crystal & space group & system & theory & computed E$_{gap}$ [eV] \\
\hline
FeNiPtRe & Pmmm, orthorhombic & at the lattice parameters of MnFePtNi & PBE & 0.00 \\